DFT results

rhombohedral Ni2CuSn4 (R-3m) by r2SCAN meta-GGA -> average DOS within approximately ±0.2 eV of the Fermi level 0.323 states/eV per atom
tetragonal SrCo2SiGe (I4mm) by HSE06 hybrid DFT (remark: doubtful: a missing or small moment may come from starting with too little spin, or none) -> lowest Γ-point phonon frequency excluding acoustic modes (imaginary reported as negative) 146.7 cm-1
Hf4ZrSe10, ultrathin sheet, in-plane strain: +0.75%, biaxial by r2SCAN meta-GGA -> calculated energy band gap 1.08 eV
cubic Rb2MgZnF6 (Fm-3m) by PET-MAD-S 1.6 (machine-learned potential) -> heat of formation -3.20 eV/atom
tetragonal Ta3Al (P4/mmm), in the V3Al lattice by WC -> calculated energy band gap 0.00 eV; vs experimental value: unstrained Ta3Al (phase not stated): band gap 0 eV (metallic, no gap)
trigonal Ag8CuSn3 (P3m1) by r²SCAN+D3(BJ) -> V/N 18.9 Å³/atom
rhombohedral HgGaSbTe (R3m) by SevenNet-l3i5 (machine-learned potential) (remark: without LO-TO splitting) -> highest Γ-point phonon frequency 161 cm-1
tetragonal Na2ZnF4 (I4/mmm) by DD-PBE0 -> calculated energy band gap 9.86 eV
orthorhombic AsN2F5 (Immm) by HSE06+D3 -> ρ 2.548 g/cc, cell parameter a 3.771 Å
orthorhombic Ta3W2Mo3 (Immm), uniaxial strain ∥ [010]: +2.4% by DFT-LDA -> average DOS within approximately ±0.2 eV of the Fermi level 0.475 states/eV per atom
Ti4CoNi3 (Fmm2), on the lattice of Mn4CoNi3 by r2SCAN meta-GGA -> calculated energy band gap 0.00 eV
Sr2HfPtO6 (C2/m), at 20 GPa by HSE06 hybrid DFT -> calculated energy band gap 3.85 eV